formula; system; theory; Al 3p weight in the hole orbital created by vertical ionization [%]; Al 3s weight in the hole orbital created by vertical ionization [%]; C 2p weight in the hole orbital created by vertical ionization [%]; portion of the vertically ionised orbital falling outside the shells occupied in the free atoms [%]; rms radius of the hole orbital for vertical ionization [Å]
gaseous AlMe(NEtMe); name: (ethylmethylamido)(methyl)aluminium; ωB97M-V//ωB97X-D3(BJ); 39; 33; 12; 6; 1.8